Relaxed structures from a DFT study of a free-standing (-101) film of 8 cation layers cut from monoclinic (P21/c) Hf0.5Zr0.5O2; Hf and Zr in alternate planes, 2×1 cell, bare

They can include metastable forms, forms that only their symmetry keeps from distorting, and reference structures, such as a clean host or a free molecule. Many lattices were held, and may come from another functional. Learned potentials proposed many of the starting structures, and made any amorphous part.

A film (16 Hf, 64 O and 16 Zr atoms), relaxed in r2SCAN+rVV10:
96
Lattice="10.4176 0 0 0 6.7262 0 0 0 29.6" pbc="T T F"
O 0.09 2.831 6.982
O 5.299 2.831 6.982
O 1.219 5.865 7.831
O 6.427 5.865 7.831
Hf 0.166 1.077 7.975
Hf 5.375 1.077 7.975
O 3.985 6.225 8.075
O 9.194 6.225 8.076
Zr 5.134 4.367 8.263
Zr 10.343 4.367 8.263
O 1.94 1.364 8.871
O 7.149 1.364 8.871
O 4.591 2.179 9.374
O 9.8 2.178 9.374
Zr 2.462 6.066 9.537
Zr 7.67 6.066 9.537
O 1.386 4.092 9.733
O 6.595 4.092 9.733
O 3.857 4.49 9.999
O 9.065 4.49 9.999
Hf 2.8 2.571 10.273
Hf 8.009 2.571 10.273
O 0.685 6.285 10.784
O 5.894 6.285 10.784
O 3.234 0.59 10.998
O 8.443 0.59 10.998
Hf 0.197 4.354 11.601
Hf 5.406 4.354 11.601
O 1.242 2.395 11.731
O 6.451 2.395 11.731
Zr 4.977 0.846 12.083
Zr 10.186 0.847 12.083
O 3.95 2.853 12.055
O 9.158 2.853 12.055
O 1.802 4.587 12.836
O 7.011 4.587 12.836
O 4.42 5.607 12.842
O 9.629 5.608 12.842
Zr 2.377 2.593 13.583
Zr 7.586 2.593 13.583
O 1.324 0.625 13.68
O 6.532 0.625 13.68
O 3.841 1.076 13.978
O 9.049 1.076 13.978
Hf 2.79 5.867 14.092
Hf 7.999 5.867 14.092
O 0.73 2.815 14.8
O 5.939 2.815 14.8
O 3.335 3.911 14.811
O 8.544 3.911 14.811
Hf 0.186 0.86 15.522
Hf 5.395 0.86 15.522
O 1.236 5.652 15.635
O 6.445 5.652 15.635
O 3.927 6.103 15.933
O 9.135 6.103 15.933
Zr 4.981 4.134 16.028
Zr 10.19 4.134 16.027
O 1.817 1.12 16.771
O 7.026 1.12 16.771
O 4.408 2.14 16.779
O 9.617 2.14 16.779
Zr 2.372 5.88 17.533
Zr 7.581 5.88 17.532
O 1.345 3.874 17.554
O 6.554 3.874 17.554
O 3.847 4.332 17.879
O 9.055 4.332 17.879
Hf 2.801 2.374 18.01
Hf 8.01 2.374 18.01
O 0.618 6.142 18.602
O 5.828 6.142 18.602
O 3.283 0.443 18.834
O 8.492 0.443 18.834
Hf 0.195 4.159 19.335
Hf 5.404 4.158 19.335
O 1.252 2.244 19.615
O 6.461 2.243 19.615
O 3.991 2.636 19.876
O 9.2 2.636 19.876
Zr 5.068 0.662 20.071
Zr 10.276 0.662 20.071
O 1.995 4.568 20.211
O 7.203 4.566 20.214
O 4.554 5.363 20.744
O 9.762 5.363 20.744
Zr 2.532 2.355 21.344
Zr 7.741 2.356 21.344
O 1.382 0.503 21.531
O 6.591 0.503 21.532
Hf 2.77 5.651 21.625
Hf 7.98 5.651 21.626
O 3.824 0.861 21.778
O 9.033 0.861 21.778
O 2.683 3.897 22.617
O 7.894 3.897 22.618

A film (16 Hf, 64 O and 16 Zr atoms), relaxed in r2SCAN+rVV10:
96
Lattice="10.4176 0 0 0 6.7262 0 0 0 29.4" pbc="T T F"
O 5.128 2.793 6.99
O 10.336 2.793 6.99
O 1.249 5.902 7.647
O 6.458 5.902 7.647
O 3.989 6.212 7.922
O 9.198 6.212 7.922
Hf 0.162 1.055 7.953
Hf 5.37 1.055 7.953
Zr 5.163 4.453 8.092
Zr 10.371 4.453 8.092
O 2.03 1.346 8.678
O 7.239 1.346 8.678
Zr 2.482 6.03 9.398
Zr 7.691 6.03 9.398
O 1.401 4.057 9.532
O 6.61 4.057 9.532
O 4.682 1.88 9.559
O 9.891 1.88 9.559
O 3.869 4.385 9.758
O 9.078 4.385 9.758
Hf 2.79 2.526 10.123
Hf 7.999 2.526 10.123
O 0.613 6.227 10.491
O 5.821 6.227 10.491
O 3.096 0.501 10.937
O 8.305 0.501 10.937
Hf 0.195 4.325 11.415
Hf 5.404 4.325 11.415
O 1.254 2.398 11.55
O 6.463 2.398 11.55
Zr 4.967 0.845 11.809
Zr 10.176 0.845 11.809
O 3.943 2.851 11.89
O 9.152 2.851 11.89
O 1.825 4.595 12.588
O 7.034 4.595 12.588
O 4.448 5.6 12.634
O 9.657 5.6 12.634
O 1.303 0.626 13.449
O 6.512 0.626 13.449
Zr 2.38 2.585 13.397
Zr 7.589 2.585 13.397
O 3.835 1.069 13.75
O 9.044 1.069 13.75
Hf 2.785 5.879 13.854
Hf 7.994 5.879 13.854
O 0.709 2.829 14.567
O 5.918 2.829 14.567
O 3.315 3.926 14.604
O 8.524 3.926 14.604
Hf 0.174 0.864 15.287
Hf 5.383 0.864 15.287
O 1.231 5.659 15.402
O 6.44 5.659 15.402
O 3.922 6.111 15.705
O 9.131 6.111 15.705
Zr 4.974 4.144 15.805
Zr 10.183 4.144 15.805
O 1.811 1.132 16.531
O 7.019 1.132 16.531
O 4.4 2.15 16.547
O 9.608 2.15 16.547
O 1.337 3.883 17.329
O 6.546 3.883 17.329
Zr 2.366 5.89 17.294
Zr 7.575 5.89 17.294
O 3.836 4.341 17.656
O 9.045 4.341 17.656
Hf 2.794 2.38 17.782
Hf 8.003 2.38 17.782
O 0.628 6.143 18.388
O 5.837 6.143 18.388
O 3.284 0.449 18.592
O 8.492 0.449 18.592
Hf 0.188 4.162 19.112
Hf 5.397 4.162 19.112
O 1.244 2.242 19.382
O 6.453 2.242 19.382
O 3.981 2.643 19.651
O 9.19 2.643 19.651
Zr 5.057 0.668 19.848
Zr 10.266 0.668 19.848
O 1.969 4.546 20.03
O 7.178 4.546 20.03
O 4.53 5.371 20.51
O 9.739 5.371 20.51
Zr 2.521 2.372 21.122
Zr 7.73 2.372 21.122
O 1.372 0.509 21.308
O 6.581 0.509 21.308
Hf 2.763 5.658 21.416
Hf 7.972 5.657 21.416
O 3.814 0.871 21.554
O 9.023 0.871 21.553
O 2.697 3.903 22.41
O 7.906 3.903 22.41
